We ran PET-OMat-S (machine-learned potential) on the (110) surface of Mo2Pt3Pd in Pmm2 (4.5 Å film) and found that its surface energy per unit area is 1.77 J m-2.
When the PtCuSn2(10-10) surface in P-3m1, trigonal (3.5-Å-thick slab) is calculated with DFT (LDA), the surface energy per unit area is 1.04 J m-2.